Calculated properties

With PBEsol, we obtain for MgCd₄ZnS₆ in P3m1 (under biaxial strain of -2.4% in the (101̄0) plane) a hole effective mass mh* harmonically averaged over directions of 0.454 m0, a strain energy of 7.695 meV/atom and an average in-plane stress (tensile positive) of -2.058 GPa.

Calculations on Rb₄RuS₄ in P4̄3m with optB88-vdW yield a hole effective mass mh* harmonically averaged over directions of 2.011 m0.